DFT results

Compound & Space group & Method & Remark & Result \\
\hline
monoclinic cobalt monogermanide & C2/m & r2SCAN & not checked against measurements & Sharvin conductance per unit area through the (001) plane 0.433 ×10¹⁵ S/m²; Sharvin conductance per unit area through the (100) plane 0.337 ×10¹⁵ S/m²; Sharvin conductance per unit area through the (010) plane 0.944 ×10¹⁵ S/m²; Sharvin conductance per unit area through the (110) plane 0.904 ×10¹⁵ S/m²; Sharvin conductance per unit area through the (101) plane 0.420 ×10¹⁵ S/m²; Sharvin conductance per unit area through the (011) plane 0.833 ×10¹⁵ S/m² \\
orthorhombic ReCoB & Pnma & PBEsol & not checked against measurements; the lattice has imaginary phonons at 295 K in one or more functionals & Sharvin conductance per unit area through the (111) plane 0.626 ×10¹⁵ S/m²; ⟨G/A⟩ in the ballistic limit, averaged over all plane normals 0.531 ×10¹⁵ S/m² \\